{"compound": "4H-SiC:Al ([Al] = 10^18.7 cm⁻³, growth temperature 1500 °C, anion share 0.8)", "method": "r2SCAN", "log10 p (cm^-3)": 17.99, "chemical potential excess over saturation [eV]": -0.791}